First-principles data

Within DD-r²SCAN, the Zr-Ca pair (Zr_Y–Ca_Y) in cubic Y2O3 (Ia-3) (lowest-energy structure taken separately for each charge) (remark: not checked against measurements) is found to have a relaxation volume at charge +1, Fermi level at the top of the valence band of -3.9 Å3 and an Ω_rel for q = +1 with E_F at the conduction-band minimum of 0.7 Å3.

Within HSE06 ΔSCF on r²SCAN geometries, the H-C pair (H_i–C_O) in monoclinic ZrO2 (P21/c) (charge +3, on the O site with 3 Zr at 2.05 to 2.16 Å, atom: Zr with 6 O at 2.09 to 2.17 Å and 1 C at 2.24 Å, 2.2 Å from the defect) (remark: such values missed their lab check, which had only other elements) is found to have a ΔBE(Zr 3d) vs. defect-free bulk of -0.12 eV.

Cr substituting for Ti in rutile TiO2 (μ_tot(q = 0) = 2 μB, μ_tot(q = -1) = 3 μB) was studied in HSE06 (remark: depends on the cell's size), where its ΔQ (0/-1) equals 3.80 amu^½ Å and its maximum atomic displacement between charge states 0 and -1 equals 0.18 Å.

Within PBEsol, a single H adatom on monolayer h-BN (remark: not checked against measurements) is found to have an adatom adsorption energy E_ads (gas-phase atom as zero, negative if bound) of -0.121 eV.

Within r²SCAN+rVV10, the band of the O-H stretch of weakly hydrogen-bonded OH bonded to Si (one mode per cell) at the reacting site after the step O-H* + SiMe3(NEt2) → O-SiMe2(NEt2)* + CH4 on alpha-cristobalite SiO2 (101) surface carrying 4.9 × 10¹⁴ single silanols/cm² (in-plane cell area of 1.6 nm²) (remark: such values missed their lab check in r2SCAN+rVV10; the product may have lower forms; rough for a hydrogen-bonded group) is found to have an anharmonic vibrational frequency in the Morse approximation of 3514 cm^-1.

A Ga atom (bonded to 4 O; 3.99 Å from the defect) at interstitial H (charge -1; as H on metal; nearest metals Ga at 1.5 Å, Zn at 2.1 Å, Ga at 2.7 Å, Zn at 2.9 Å and Ga at 3.1 Å) in a-Ga-Zn-O (cation ratio Ga:Zn = 1:1) was studied in HSE06 on r²SCAN geometries (remark: such values missed their lab check; a learned potential made the glass; usually not the lowest form at this charge; includes a lasting rearrangement of the glass), where its ⁷¹Ga NMR quadrupolar coupling parameter C_Q equals 11.4 MHz.

Br substituting for O in rhombohedral TiBaO3 (R3m) (chemical potentials referenced to the elemental phases) was studied in rev-vdW-DF2 with HSE06 band edges (remark: not checked against measurements), where its defect formation energy E^f for a mid-gap Fermi level equals 4.09 eV and its thermodynamically stable charge state at E_F = E_VBM + E_g/2 equals 1 e.

An N atom (bonded to 4 Ti at 2.05 to 2.10 Å and 1 La at 2.52 Å; bonded to the added La; in the electrode's outer plane) at La on Ti's site (1.0 Å outside the electrode's outer plane) in a stack of monoclinic HfO2(010) sandwiched between TiN(001) electrodes was studied in PBEsol ΔSCF on r²SCAN geometries (remark: atoms' shifts narrowly missed their lab check; one small model of the interface; the stack has a lower, rebuilt form; includes a wider rearrangement of the stack), where its N 1s CEBE (zero at E_F, scale calibrated to one measured line) equals 396.64 eV, its N 1s BE shift vs. the mean BE inside the defect-free electrode equals -0.62 eV, its N 1s binding energy shift due to initial-state effects, relative to the line averaged over the electrode interior before the defect is introduced equals -0.59 eV and its final-state contribution to the N 1s core-level shift relative to the mean line inside the electrode without the defect equals -0.03 eV.

The vacancy-O pair (V_Al–O_i) in Al2Pt (Fm-3m) was studied in PBEsol (remark: not checked against measurements; a lower pair with a displaced host atom isn't counted; a host atom left its site as it relaxed; only metastable, as the same atoms are lower as a pair), where its formation energy relative to the most stable O site in the extreme Pt-rich limit, where a native defect has zero formation energy equals 2.54 eV, its formation energy relative to the most stable O site in the extreme Al-rich limit, where a native defect has zero formation energy equals 3.98 eV and its formation energy relative to the most stable O site, at the midpoint of the chemical potential range equals 3.08 eV.

Within harmonic transition-state theory on optB88-vdW//rev-vdW-DF2, the reaction Sc(acac)3* → Sc(acac)2* + acac* on Al/Sc-terminated Al3Sc(111) precovered with 15.3 Al per nm² (2.03 nm² cell, acac: acetylacetonate) (remark: the same calculation in rev-vdW-DF2 missed its lab check on clean surfaces' barriers; the barrier may be far too high, as the path may not begin at the reactant's lowest pose; the surface itself rearranges; DFT didn't follow the whole path; may be too fast, as any rise to the separated fragments isn't counted) is found to have a log10 of the reactive sticking probability at 300 °C of 0.0.

interstitial H near the HfO2/Si(001) interface (0.7 Å into the amorphous HfO2 from interface 1, the upper (001) face of Si against HfO2, bonded to 1 O at charge +1, bonded to 1 Hf + 1 Si at charge -1) was studied in HISS (remark: one site in one model; one charge is only metastable; its rebonding leaves an atom further out short of a bond; its depth differs with its charge; the same calculation in HSE06 missed its lab check), where its Fermi energy relative to the Si VBM at which charge states +1 and 0 are equally stable equals 2.92 eV.

The band of the rock of CH3 bonded to Ge (mixed with the scissor of GeH2 bonded to C and Si; the lower in wavenumber of 2 such; one mode per cell) at the reacting site after the step GeH3CH3(g) → GeH2CH3* + H* (at the two atoms of one dimer (bare Si and bare Si)) on clean 2×1-reconstructed Si(001) surface (in-plane cell area of 2.4 nm²) was studied in rev-vdW-DF2 (remark: not checked against measurements; the product may have lower forms), where its I_IR per cell (E ⊥ surface) equals 51 km/mol.

Ta_Zn-doped MgZnO2 (Pmc21) at 6.25% site fraction, 1.3×10²¹ Ta/cm³ (ordered alloy, neutral dopant supercell, cell not relaxed after doping (undoped r2SCAN lattice), m site, no spin-orbit) was studied in TASK on r²SCAN geometries (remark: the same calculation in HSE06 missed its lab check; another form is close in energy, and other methods may prefer it; dopant states pin the Fermi level, so the carrier count is an estimate), where its absorption-edge blueshift of the pristine host in the rigid-band approximation (RBA) at equivalent electron doping equals 0.608 eV, its rigid-band electron optical effective mass of the undoped host at equal carrier density equals 0.445 m_0 and its unscreened plasmon energy of the undoped host at matched electron density in the rigid-band approximation (RBA) equals 1.28 eV.

a W monomer on Fe(100) was studied in transition-state theory on r²SCAN+rVV10 with RPBE's prefactor (remark: this method missed its lab check on barriers; the prefactor is assumed, and may be tenfold off), where its site-exchange rate per path with a top-layer atom, 25 °C equals 1400 s⁻¹, its site-exchange rate per path with a top-layer atom, 100 °C equals 89000 s⁻¹, its site-exchange rate per path with a top-layer atom, 250 °C equals 1e+07 s⁻¹ and its site-exchange rate per path with a top-layer atom, 400 °C equals 1.4e+08 s⁻¹.

Within binary-encounter-Bethe (BEB) theory on G0W0 levels//ωB97X-D3(BJ), gaseous P(tBu)Cl2 (name: (tert-butyl)dichlorophosphine) (remark: not checked against measurements) is found to have an electron collisional ionisation rate coefficient in a Maxwellian plasma with kT_e = 2 eV of 4.6e-16 m³/s, an electron collisional ionisation rate coefficient in a Maxwellian plasma with kT_e = 3 eV of 4.1e-15 m³/s, an electron collisional ionisation rate coefficient in a Maxwellian plasma with kT_e = 5 eV of 2.9e-14 m³/s and an electron collisional ionisation rate coefficient in a Maxwellian plasma with kT_e = 10 eV of 1.5e-13 m³/s.

Within ωB97M-V/SMD//B3LYP-D4, NH3-mediated Si–N bond cleavage in the Si(NH2)3-NH2 cluster model of SiN_x in water (plus 3 explicit H2O, etchant conc. 1 M, proceeding associatively) (remark: this method missed its lab check) is found to have a relative Gibbs energy of the pre-reactive complex (25 °C, separated reactants as zero) of 19.3 kJ mol⁻¹, a ΔG_TS1 relative to the sum of the isolated reactants (Si–N bond making, T = 25 °C) of 58.4 kJ mol⁻¹, a ΔG(INT1, adduct) at 25 °C relative to separated reactants of 58.0 kJ mol⁻¹, a free energy of the hydrogen-transfer transition state TS2 with respect to the isolated reactants at 25 °C of 69.0 kJ mol⁻¹, a Gibbs free energy of the second intermediate (adduct) relative to the separated reactants at 25 °C of 61.9 kJ mol⁻¹ and a Gibbs free energy change at 25 °C from the isolated reactants to the third transition state (transfer of hydrogen) of 71.8 kJ mol⁻¹.

Solute Cr atoms in RhSi (Pnma) (chemical-potential range limited by precipitation of the pure elements or by vacancies forming spontaneously, without other compounds as competing phases) was studied in optB86b-vdW on r²SCAN geometries (remark: not checked against measurements), where its equilibrium activation energy for diffusion by the interstitial mechanism, relative to its most stable site (Rh-rich limit) equals 2.79 eV and its equilibrium activation energy for diffusion by the interstitial mechanism, relative to its most stable site (Si-rich limit) equals 4.14 eV.

near-interface V_O, monoclinic ZrO2(001) on amorphous SiO2 (1.9 Å from interface 2 in a-SiO2, coordinated by 2 Si) was studied in r²SCAN (remark: one site in one model; not converged with the cell's size; the same calculation in HSE06 missed its lab check), where its CTL (+2/0) relative to the m-ZrO2 VBM equals 2.01 eV.

Within LAK ΔSCF on r²SCAN geometries, an O atom (of a hydroxyl; neighbours In at 2.12 Å (which has 5 O), In at 2.14 Å (5 O), In at 2.63 Å (6 O); H at 0.991 Å; 0.99 Å from the defect) at interstitial H (charge +1; as a hydroxyl; nearest metals Ga at 2.6 Å, In at 2.7 Å, In at 2.8 Å, In at 2.9 Å and Zn at 3.3 Å) in amorphous InGaZnO_x (In/Ga/Zn molar ratio 5/1/6) (remark: a learned potential made the glass; without the cell's charged background, about 0.2 eV higher per unit of positive charge) is found to have an O 1s core-level binding energy shift relative to the O average in the defect-free film of 1.97 eV.

Within transition-state theory with Eckart tunneling on r²SCAN-D4//ωB97X-D3(BJ), the gas-phase ligand exchange SiH2ClCH3 + BH3 → SiH3Cl + BH2CH3 (remark: not checked against measurements) is found to have a log₁₀ of the rate coefficient in cm³ molecule⁻¹ s⁻¹ at 100 °C in the high-pressure limit of -19.7, a log₁₀ of the rate coefficient in cm³ molecule⁻¹ s⁻¹ at 200 °C in the high-pressure limit of -18.5, a log₁₀ of the rate coefficient in cm³ molecule⁻¹ s⁻¹ at 300 °C in the high-pressure limit of -17.7 and a log₁₀ of the rate coefficient in cm³ molecule⁻¹ s⁻¹ at 400 °C in the high-pressure limit of -17.1.

Os substituting for Si in β-Si3N4 (charge +2, spin 1, about Cs symmetry, nucleus: Os with 4 N at 1.81 to 1.89 Å, part of the defect and with the most spin) was studied in PBEsol on HSE06 geometries (remark: transition-metal guests' couplings missed their lab check; the ground state is unsure; the orbital term is left out, and may be large; the isotropic part lacks core polarization), where its Os-189 anisotropic HFCC b (A∥ = a + 2b) equals -19.3 MHz.

Within HSE06, Ca on Al's site in YAG (Y3Al5O12) (Ia-3d) (on the 16a site with 6 O neighbours at a mean 1.92 Å, with the pure elements as reservoirs) (remark: not checked against measurements) is found to have a defect formation energy E^f for a mid-gap Fermi level of 2.30 eV, a thermodynamically stable charge state at E_F = E_VBM + E_g/2 of -1 e, a charge-state +1 formation energy (E_F at the VB maximum) of 3.66 eV and a charge-state -1 formation energy (E_F at the VB maximum) of 5.44 eV.

Within r²SCAN on HSE06 geometries, the Li-Al pair (Li_Ga–Al_Ga) in GaN (charge 0, spin 1, about C1 symmetry, nucleus: Ga with 4 N at 1.93 to 1.95 Å, 1.95 Å from the atom with the most spin, the higher in isotropic coupling's size of 2 such) is found to have a ⁶⁹Ga quadrupole coupling constant of 11.3 MHz and a spin-up minus spin-down electron count in the atom's Voronoi cell of -0.006 electrons.

A Cl atom (bonded to Ti of the surface) of reacted SiMe2Cl2 (split into C2H6ClSi (on Si and Ti) and Cl (on Ti)) on bare C54-phase TiSi2(001) (areal coverage of 0.64 per square nanometer) was studied in RPBE ΔSCF on r²SCAN+rVV10 geometries (remark: its lab check passed, but had no case like this; the thin slab distorts; the surface is metastable, as it has a lower form; other products may be lower), where its binding energy of the Cl 2p3/2 photoemission line (zero at the Fermi level, calibrated using one measured line) equals 198.16 eV.

Bi on Se's site in α-GeSe (Pnma) was studied in r²SCAN+rVV10 with HSE06 band edges (remark: spin-orbit coupling matters here, and is left out; this method missed its lab check), where its charge-state transition level (+/−) referenced to the VBM equals 0.28 eV and its charge-state transition level (+/−) under the CBM equals 1.08 eV.

Within ωB97M-V//ωB97X-D3(BJ), the gas-phase reaction HfCp2Cl2 + cyclo[OSiH2OSiH2OSiH2] → Hf(OSiH2OSiH2OSiH2(cyclo[CHCHCHCHCH]))CpCl2 (second reactant: a molecular model of a siloxane ring of three Si; surface modeled: silica) (remark: another of the model's groups binds in the highest saddle, which may lie too low) is found to have a κ_Eckart (highest TS, 100 °C) of 1, a κ_Eckart (highest TS, 200 °C) of 1, a κ_Eckart (highest TS, 300 °C) of 1 and a κ_Eckart (highest TS, 400 °C) of 1.

An O atom (bonded to 3 Ga at 1.83 to 1.89 Å) in a-In-Ga-O (cation ratio In:Ga = 1:5) (pristine, quenched model 4) was studied in HSE06 on r²SCAN geometries (remark: such values missed their lab check; a learned potential made the glass), where its electric quadrupole coupling constant C_Q of the O-17 nucleus equals 6.69 MHz.

Within r²SCAN with half a core hole, an O atom (neighbours Zn at 1.91 Å (which has 4 O), Zn at 1.91 Å (4 O), Zn at 1.96 Å (4 O), Zn at 2.30 Å (5 O); 2.58 Å from the defect) at an O vacancy (charge +2; the missing O was bonded to 1 In and 2 Zn; nearest metals Zn at 2.2 Å, Zn at 2.3 Å, In at 2.4 Å, Zn at 3.1 Å and In at 3.1 Å) in amorphous InGaZnO_x (In/Ga/Zn molar ratio 2/1/3) (spectrum broadened by 1 eV, photon energies calibrated using the experimental ZnO peak) (remark: not checked against measurements; a learned potential made the glass) is found to have a maximum cross-section σ_max of the 1st of 3 O K-edge absorption peaks of 0.89 Mb, an O K-edge XANES peak height (absolute cross section, 2nd of 3 peaks) of 0.74 Mb and a σ_abs at the 3rd of 3 O K-edge peaks of 0.79 Mb.

An In atom (bonded to 6 O; 3.34 Å from the defect) at interstitial H (charge -1; as a hydroxyl; nearest metals In at 2.5 Å, In at 2.5 Å, In at 2.7 Å, Zn at 2.8 Å and In at 2.9 Å) in a-In-Zn-O (cation ratio In:Zn = 1:1) was studied in HSE06 on r²SCAN geometries (remark: such values missed their lab check, which had only other elements; a learned potential made the glass; it may ionize in a larger cell; metals trap two of the electrons, and in HSE06 such forms are almost never as stable as charge +1), where its ¹¹⁵In C_Q equals 157 MHz.

Within r²SCAN, an extra N atom in amorphous Ti35Al15N50 (in one cell, at the most stable site, with nearby atoms Al 1.98, Al 2.01, Ti 2.13, Ti 2.38, Ti 2.46, Ti 2.69, Ti 2.70 Å away) (remark: a learned potential made the glass) is found to have a q_Bader(N) of -2.05 e, a partial atomic volume Ω_N (rough estimate) of -0.1 Å3 and a maximum atomic displacement in the host (occurring for Al) of 0.74 Å.

Ga–Sb bond cleavage in Ga(OH)2(H2O)-SbH2 (a cluster model of GaSb) by HBr in aqueous solution (microsolvated by 3 additional H2O, c(preassociated etchant) = 1 mol/L, entering ligand first adds to the metal center) was studied in ωB97M-V/SMD//B3LYP-D4 (remark: this method missed its lab check; includes the metal's uptake of water; the metal may hold too few waters), where its product complex (PC) electronic energy relative to infinitely separated reactants equals -74.8 kJ mol⁻¹.

The vacancy-B pair (V_Ga–B_Ga) in GaAs (charge -1, spin 1, about Cs symmetry, nucleus: B with 4 As at 2.12 to 2.16 Å, part of the defect, 2.12 Å from the atom with the most spin) was studied in DD-PBE0 on HSE06 geometries, where its a_iso(¹¹B) equals -2.35 MHz, its ¹¹B anisotropic hyperfine constant b (A∥ = a + 2b) equals 0.55 MHz, its e²qQ/h for ¹¹B equals -0.33 MHz and its spin-up minus spin-down electron count in the atom's Voronoi cell equals 0.013 electrons.